Crystal & Space group & Case & Functional & Remark & Result \\
\hline
MgAgCl$_3$ & P$\bar{3}$1m & (10$\bar{1}$0) face, 22.7 Å film & DFT (r2SCAN) & - & electron affinity χ 3.93 eV \\
Cs$_4$AuBr$_3$ & Cmmm & - & hybrid DFT (HSE06) & - & lattice parameter a 10.44 Å; b 14.76 Å; c-axis lattice parameter 5.214 Å; density 4.003 g cm⁻³; mean distance to the closest neighbouring atom 3.678 Å; mean separation ⟨d⟩ between gold and its 6 closest neighbors 3.710 Å \\
ZrTi3Si4O16 & C2 & - & DFT (r2SCAN) & - & density 4.571 g cm⁻³; mean distance to the closest neighbouring atom 1.713 Å; lattice parameter a 6.521 Å; b 10.30 Å; c-axis lattice parameter 6.523 Å; conventional-cell β 90.00 deg \\
CoNiCu & P4mm & neutral $\mathrm{Cu_{Co}}$ defect (next to 4 Co, 4 Cu and 4 Ni), 54-atom cell, from the pure elements & DFT-PBEsol & - & formation energy E$_f$ 0.07 eV \\
NbNi$_2$Zn$_3$ & P4/mmm & - & PET-OMat-S (machine-learned potential) & - & C$_{44}$ 106.6 GPa; polycrystalline Poisson's ratio ν (Hill average) 0.364; longitudinal wave speed c$_L$ in a polycrystal 4.914 km/s; polycrystalline shear wave velocity 2.272 km/s; Θ$_D$ (elastic) 320.6 K \\
Ge$_2$STe & P2$_1$/m & (010) face, 6.0 Å film & DFT (r2SCAN) & - & electron affinity χ 4.12 eV \\
2H-vanadium(IV) sulfide & - & - & rev-vdW-DF2 & - & lattice parameter a 3.158 Å; c-axis lattice parameter 11.84 Å; density 3.737 g cm⁻³; mean distance to the closest neighbouring atom 2.350 Å; mean spacing of neighbouring layers 5.918 Å \\
HgZn2S3 & Cmc21 & - & r2SCAN+D4 & - & enthalpy of formation -0.76 eV/atom \\
HfTi$_3$P$_2$ & I4mm & (100) face, 5.4 Å film & SCAN+rVV10 & - & vacuum work function 3.82 eV \\
La4Cu4S7O & R3m & - & DFT-PBEsol & - & strong-absorption onset (α = 10 μm⁻¹) 1.677 eV; R(589 nm) 19.79 %; RI at 589 nm 2.508; extinction coefficient at 589 nm 0.450; RI at 193 nm 2.049; extinction coefficient at 193 nm 1.523 \\
CuSnO$_3$ (copper(II) stannate) & R$\bar{3}$ & - & DFT (LDA) & - & electronic DOS in a window of about ±0.4 eV centered on the Fermi energy 0.532 states/eV per atom; spin polarization near the Fermi level -64.35 %; largest local magnetic moment (spin contribution) 0.579 Bohr magnetons \\
MgLaSn & P4/nmm & (100) surface, 4.6 Å film & hybrid DFT (HSE06) & - & vacuum work function 3.19 eV \\
In3PAsSb & Pm & neutral P-on-As antisite (site 2 of 2), 24-atom cell & DFT (LDA) & - & calculated HOMO-LUMO energy gap ΔE$_{HL}$ 0.000 eV \\
Ca$_2$Cu$_2$CoO$_2$S$_2$ & I4/mmm & - & hybrid DFT (HSE06) & doubtful & largest local magnetic moment (spin contribution) 2.672 Bohr magnetons \\
YTaGe & I4/mmm & neutral $\mathrm{Ge_{Ta}}$ defect, 30-atom cell & HSE12 & - & electronic DOS in a window of about ±0.4 eV centered on the Fermi energy 0.544 states/eV per atom \\
Sc2Fe3Ir & P63/mmc & - & DFT (r2SCAN) & doubtful & lattice parameter a 4.963 Å; c-axis lattice parameter 8.410 Å \\